* ReFeCo (P3m1): DFT (PBEsol) lowest optical phonon frequency at Γ (imaginary shown as negative) 93.23 cm^-1